Computed values

Formula	Symmetry	Case	measured	Functional	Remark	Result
ordered RuGe₀.₂₅Si₀.₇₅	R3, no. 146	+1.2% [0001] uniaxial strain	-	PBEsol	-	volume 13 Å³/atom
FeMnNi₆	Pmm2, no. 25	-	-	MACE-MPA-0 (machine-learned potential)	-	shear modulus (Hill average) 83.42 GPa; Young's modulus (Hill average) 217.6 GPa; Poisson's ratio (Hill average) 0.304; longitudinal speed of sound in a polycrystal 5.891 km/s; transverse speed of sound in a polycrystal 3.126 km/s; elastic Debye temperature 464.1 K
arsenopyrite (AsFeS)	-	applied [100]–[010] shear of +6.75%	-	rSCAN	doubtful	hole mass (harmonic mean over directions) 1.672 m_e
ordered AlTe₀.₅Se₀.₂₅S₀.₂₅	P3m1, no. 156	-	-	r2SCAN+D4	-	lowest optical phonon at the zone centre (negative if imaginary) 19.00 cm⁻¹
Ag₂Au₉CuIn₃	P3m1, no. 156	external pressure of 8 GPa	-	MACE-MPA-0 (machine-learned potential)	-	volume 19 Å³/atom
SrSnHf2O6	P4/mmm	-	-	GW (G0W0 from PBE)	-	theoretical smallest direct gap 4.028 eV
C₂HfTa	R-3m, no. 166	-	-	PBE	-	volume 12 Å³/atom
Ag₂S	Cmcm, no. 63	+2.4% biaxial (100) strain at constant perpendicular cell length	unstrained Ag2S (α, monoclinic): band gap 1.0 eV (298 K, approximate)	PBE0	-	theoretical band gap 2.5 eV